crystal & space group & theory & energy offset between the first and second valence bands [eV] \\
\hline
AgMgRhF6 & No. 163 & r²SCAN & 0.00 \\
Sr2ZnAsP & No. 36 & r²SCAN+rVV10 & 0.18 \\